DFT results

YBrCl2 (P1); rVV10 (remark: doubtful: it relaxed to a cell whose proportions differ from the given one's by over 8%); calculated band gap E<sub>g</sub>: 3.79 eV